Simulation summary

With r2SCAN, we obtain for tetragonal Na2Ca2Ta3O10 (I4/mmm) a shear modulus of 58 GPa and a Young's modulus of 153 GPa. Calculations on cubic Co10RuB3 (Fm-3m) with r2SCAN yield a bulk modulus of 238 GPa.